* Sc2AuGe2 [P4/mbm], 197Au Mössbauer spectrum: r²SCAN quadrupole splitting (Au) -0.38 mm/s, field gradient Vzz (Au) -3.57 ×10²¹ V/m², field gradient's asymmetry (Au) 0.00
* SrIrGaSn [R3m], Mössbauer signal from 193Ir nuclei: r²SCAN quadrupole splitting (Ir) 2.83 mm/s, field gradient Vzz (Ir) 18.3 ×10²¹ V/m², field gradient's asymmetry (Ir) 0.00
* BaAuF₆ [P1̄], Mössbauer signal from 197Au nuclei: r²SCAN quadrupole splitting (Au) -2.63 mm/s, field gradient Vzz (Au) -24.7 ×10²¹ V/m², field gradient's asymmetry (Au) 0.12
* GeIrS₄ [C2/m], Mössbauer signal from 193Ir nuclei: r2SCAN+rVV10 quadrupole splitting (Ir) -1.84 mm/s, field gradient Vzz (Ir) -11.1 ×10²¹ V/m², field gradient's asymmetry (Ir) 0.67
* La5Au [Cm], 197Au Mössbauer spectrum: r²SCAN quadrupole splitting (Au) 1.74 mm/s, field gradient Vzz (Au) 15.0 ×10²¹ V/m², field gradient's asymmetry (Au) 0.79
* Ba₈IrPtAu₂ [P2/m], Mössbauer signal from 197Au nuclei: r²SCAN quadrupole splitting (Au) 0.94 mm/s, field gradient Vzz (Au) 8.41 ×10²¹ V/m², field gradient's asymmetry (Au) 0.55
* SrFeIrAs₂ [I4̄m2], Mössbauer signal from 193Ir nuclei: r²SCAN quadrupole splitting (Ir) 1.41 mm/s, field gradient Vzz (Ir) 9.11 ×10²¹ V/m², field gradient's asymmetry (Ir) 0.11
* MgZr₃NiIr₂Al₂ [Amm2], Mössbauer signal from 193Ir nuclei: r²SCAN quadrupole splitting (Ir) 5.89 mm/s, field gradient Vzz (Ir) 37.8 ×10²¹ V/m², field gradient's asymmetry (Ir) 0.26